Simulation summary

Within HSE06 + spin-orbit coupling, AlIn2Sb3 (I-4m2) is found to have an intrinsic Seebeck coefficient at 600 K with DOS scattering of -596 μV K⁻¹ and an intrinsic Seebeck coefficient at 900 K with DOS scattering of -400 μV K⁻¹. BaGeB2S6 (P1) was studied in r2SCAN, where its mean atomic volume equals 19.9 Å³/atom. Ag3GeSe2S2 (C2) was studied in r2SCAN, where its Ag-projected ⟨ω_ph⟩ equals 76 cm^-1, its Ge-projected ⟨ω_ph⟩ equals 186 cm^-1, its Se-projected ⟨ω_ph⟩ equals 141 cm^-1 and its S-projected ⟨ω_ph⟩ equals 241 cm^-1. Within HSE06 + spin-orbit coupling, conduction-band electrons in Y7LaO12 (C2/c) is found to have a thermopower at 600 K for a doping level of 1e+18 cm⁻³ of -514 μV K⁻¹, a thermopower at 600 K for a doping level of 1e+19 cm⁻³ of -318 μV K⁻¹, a thermopower at 600 K for a doping level of 1e+20 cm⁻³ of -143 μV K⁻¹ and a thermopower at 600 K for a doping level of 1e+21 cm⁻³ of -42 μV K⁻¹. W2Cs3Cl9 (P6_3/mmc) was studied in r2SCAN+U+rVV10 and HSE06, where its high-frequency dielectric constant equals 3.12, its ε_0 − ε_∞ equals 2.15, its RI equals 1.77, its optical birefringence equals 0.135, its normal-incidence reflectivity from ε_∞ equals 0.077 and its electronic polarizability equals 40.1 Å³ per formula unit. Within r2SCAN+U, CrTiWO6 (P42nm) is found to have a heat of formation of -2.60 eV atom⁻¹. Within r2SCAN+rVV10, GaBiS3 (Ama2) is found to have a mean atomic volume of 25.6 Å³/atom. Conduction-band electrons in potassium nonahydridorhenate (K2ReH9) (P-62m) was studied in HSE06 + spin-orbit coupling, where its thermopower at 600 K for a doping level of 1e+18 cm⁻³ equals -804 μV K⁻¹, its thermopower at 600 K for a doping level of 1e+19 cm⁻³ equals -606 μV K⁻¹, its thermopower at 600 K for a doping level of 1e+20 cm⁻³ equals -407 μV K⁻¹ and its thermopower at 600 K for a doping level of 1e+21 cm⁻³ equals -205 μV K⁻¹.